DFT results

When one CO2 molecule in hydrogenated amorphous silicon carbide (a-SiC:H, 42 at.% H, Si40C44H60 cell) (energetically preferred site in one glass model, centered 2.87 Å from the nearest atom of the unperturbed network, closest approach O–H at 2.44 Å) is calculated with rev-vdW-DF2 on r²SCAN+rVV10 geometries (remark: not checked against measurements; the glass is a bond-switching model; for the intact gas, which may also react with the glass), the binding energy of the dissolved species in the host (free gas as zero, negative if bound) is -0.40 eV. We ran r²SCAN+rVV10 on r²SCAN geometries on one Tl interstitial in carbon-doped oxide (SiCOH) with one in four bridges being CH2 (+3 charge state, Fermi level at the middle of the gap, averaged over supercells using the most stable site in each) (remark: not checked against measurements; the glass is a bond-switching model) and found that its solution energy relative to bulk Tl is 6.22 eV and its solution energy relative to a free Tl atom is 3.87 eV. We ran RPBE on r²SCAN geometries on an excess Ti atom in non-crystalline W36Si14N50 (seeded in the largest open-volume sites and relaxed, site-averaged) (remark: not checked against measurements; a learned potential made the glass; the glass settled further at some sites) and found that its solution energy relative to bulk Ti is -1.79 eV. We ran r²SCAN on r²SCAN+rVV10 geometries on one NH3 molecule in amorphous SiO2 (at one cell's lowest site, centred 2.28 Å from the nearest atom of the undisturbed glass, closest contact N to Si 2.03 Å) (remark: not checked against measurements; a learned potential made the glass) and found that its binding energy of the dissolved species in the host (free gas as zero, negative if bound) is -0.52 eV. When one H2O molecule in hydrogenated amorphous silicon carbonitride (SiCN:H) with 39% H (modelled as Si36N22C28H54) (at one cell's lowest site, centred 1.84 Å from the nearest atom of the undisturbed glass, closest contact O to H 1.83 Å) is calculated with r²SCAN on r²SCAN+rVV10 geometries (remark: not checked against measurements; the glass is a bond-switching model; for the intact gas, which may also react with the glass), the binding energy of the dissolved species in the host (free gas as zero, negative if bound) is -0.48 eV. When one nitrogen atom captured by a single vacancy in hexagonal zirconium (Zr) in No. 194 (N neighboring 5 Zr, incl. vacancy formation, μ_N from NH3 with H2 as product) is calculated with RPBE on rescaled r²SCAN geometries (remark: not checked against measurements; a site further from the vacancy may bind it more), the solution energy E_sol excluding zero-point energy is -0.03 eV and the solution energy with zero-point vibrational energy (ZPVE) evaluated at the r2SCAN level is -0.45 eV. We ran r²SCAN+rVV10 on one N2 molecule in porous carbon-doped oxide (SiCOH) with a methyl-to-silicon ratio of 2:3 (Si27C18O45H54 supercell) (energetically preferred site in one glass model, centered 2.96 Å from the nearest atom of the unperturbed network, closest approach N–H at 2.82 Å) (remark: not checked against measurements; the glass is a bond-switching model) and found that its binding energy of the dissolved species in the host (free gas as zero, negative if bound) is -0.19 eV and its ZPE correction to E_sol is 0.02 eV. When one HCl molecule in borophosphosilicate glass with three B and two P to 14 Si (modelled as Si28B6P4O75) (at one cell's lowest site, centred 2.9 Å from the nearest atom of the undisturbed glass, closest contact H to O 1.61 Å) is calculated with r²SCAN on r²SCAN+rVV10 geometries (remark: not checked against measurements; the glass is a bond-switching model; for the intact gas, which may also react with the glass), the binding energy of the dissolved species in the host (free gas as zero, negative if bound) is -0.27 eV. When an interstitial Co atom in amorphous hydrogenated silicon carbonitride, a-SiCN:H, containing 39 at.% H (-1 charge state, Fermi level at the middle of the gap, averaged over supercells using the most stable site in each) is calculated with PBEsol on r²SCAN geometries (remark: not checked against measurements; the glass is a bond-switching model; this method may prefer other sites), the solution energy relative to bulk Co is 2.41 eV and the solution energy relative to a free Co atom is -3.41 eV. When an excess Al atom in non-crystalline Al3O3N (+3 charge state, Fermi level at the middle of the gap, averaged over supercells using the most stable site in each) is calculated with DD-PBE0 on r²SCAN geometries (remark: not checked against measurements; a learned potential made the glass; the glass settled further in some cells), the solution energy relative to a free Al atom is -4.96 eV. We ran DFT (r2SCAN) on the point defect Ni_{i} in tetragonal N2TaTi in No. 141 (ordered alloy) (remark: not checked against measurements) and found that its solution energy of Ni relative to bulk Ni is 5.54 eV. We ran r²SCAN+rVV10 on one Ar atom in amorphous Si:H at 10 at.% H concentration (cell composition H12Si108) (energetically preferred site in one glass model, centered 2.19 Å from the nearest atom of the unperturbed network, closest approach Ar–H at 2.48 Å) (remark: not checked against measurements; a learned potential made the glass) and found that its binding energy of the dissolved species in the host (free gas as zero, negative if bound) is 0.16 eV and its ZPE correction to E_sol is 0.02 eV. We ran DFT (r2SCAN) on the point defect Fe_{Ti} in orthorhombic titanium disilicide (TiSi2) in No. 70 (Δμi ≤ 0 and vacancy E_f ≥ 0 as the only bounds on the rich limits, no limits from other compounds) (remark: not checked against measurements) and found that its solution energy of Fe under Ti-rich conditions, relative to bulk Fe is 2.03 eV and its solution energy of Fe under Si-rich conditions, relative to bulk Fe is 0.45 eV. When Co on N's site in TaN in P-6m2 (rich limits set by the pure elements or spontaneous vacancies, ignoring other compounds) is calculated with PBEsol on r²SCAN geometries (remark: not checked against measurements), the solution energy of Co under Ta-rich conditions, relative to bulk Co is 5.36 eV and the solution energy of Co under N-rich conditions, relative to bulk Co is 8.03 eV. We ran PBEsol on rescaled r²SCAN geometries on the point defect H_{i} in orthorhombic iridium monosilicide (IrSi) in No. 62 (energetically most favorable site, gaseous H2 as the H reservoir) (remark: not checked against measurements) and found that its solution energy E_sol excluding zero-point energy is 0.44 eV and its solution energy with zero-point vibrational energy (ZPVE) evaluated at the r2SCAN level is 0.43 eV. When an excess In atom in non-crystalline Si3N4 (+1 charge state, Fermi level at the middle of the gap, averaged over supercells using the most stable site in each) is calculated with PBEsol on r²SCAN geometries (remark: not checked against measurements; a learned potential made the glass; the guest binds to a flaw of the glass in some cells; the glass settled further in some cells), the solution energy relative to bulk In is 1.25 eV and the solution energy relative to a free In atom is -1.47 eV. When an excess Ru atom in non-crystalline LaAlO3 (+4 charge state, Fermi level at the middle of the gap, averaged over supercells using the most stable site in each) is calculated with HSE06 on r²SCAN geometries (remark: not checked against measurements; a learned potential made the glass), the solution energy relative to a free Ru atom is -1.70 eV. When interstitial O in Pd in Fm-3m (most stable site, O next to 4 Pd, O taken from O2 gas) is calculated with DFT (r2SCAN) (remark: this method missed its lab check on heats of solution; run without spin, though r2SCAN would give the crystal moments), the solution energy E_sol excluding zero-point energy is 0.53 eV and the solution energy E_sol including zero-point energy is 0.57 eV. When the point defect Ta_{W} in tetragonal ditungsten nitride (W2N) in No. 141 is calculated with DFT (r2SCAN) (remark: not checked against measurements; the host's order may not be its lowest; the ideal crystal is unstable in this method), the defect formation energy of dissolved Ta, chemical potentials fixed by bulk Ta and bulk W is -1.52 eV. When interstitial C in OsAl in Pm-3m (most stable site, C next to 2 Al and 4 Os, C taken from diamond) is calculated with DFT (r2SCAN) (remark: not checked against measurements), the solution energy E_sol excluding zero-point energy is 1.57 eV. When one Sb interstitial in carbon-doped oxide (SiCOH) with one in four bridges being CH2 (+1 charge state, Fermi level at the middle of the gap, averaged over supercells using the most stable site in each) is calculated with r²SCAN+rVV10 on r²SCAN geometries (remark: not checked against measurements; the glass is a bond-switching model), the solution energy relative to bulk Sb is 2.83 eV and the solution energy relative to a free Sb atom is 0.04 eV. When one He atom in Nb2O5 (amorphous) (energetically preferred site in one glass model, centered 2.77 Å from the nearest atom of the unperturbed network, closest approach He–O at 2.80 Å) is calculated with r²SCAN on r²SCAN+rVV10 geometries (remark: not checked against measurements; a learned potential made the glass), the binding energy of the dissolved species in the host (free gas as zero, negative if bound) is 0.02 eV. When the point defect W_{Ni} in orthorhombic nickel monosilicide (NiSi) in No. 62 is calculated with PBEsol on r²SCAN geometries (remark: not checked against measurements), the defect formation energy of dissolved W, chemical potentials fixed by bulk W and bulk Ni is 2.14 eV. We ran DFT (r2SCAN) on one extra Cu atom in amorphous SiC:H containing 42% H (+1 charge state, Fermi level at the middle of the gap, averaged over supercells using the most stable site in each) (remark: not checked against measurements; the glass is a bond-switching model) and found that its solution energy relative to bulk Cu is 2.35 eV and its solution energy relative to a free Cu atom is -1.54 eV.